DFT results

At the r²SCAN+rVV10 level, CuTa in P4/nmm, No. 129 shows a density of 13.83 g/cm³, an energy above competing phases of 60 meV/atom, a cohesive energy of 6.18 eV/atom and a states at Fermi level of 0.77 per eV per atom.